DFT results

When HfZrB [P2/m] is calculated with PET-OMAD-S (machine-learned potential), the ΔE$_f$ is -0.5 eV per atom.

When Ba6Bi3N2 [I4/mmm] is calculated with r²SCAN, the ΔE$_f$ is -0.8 eV per atom.